Calculated properties

* YRh2Zn3 [P6/mmm], neutral Rh vacancy, 36-atom cell, from the pure elements: GAM (remark: doubtful: it includes the strain energy of another functional's geometry) formation energy 1.72 eV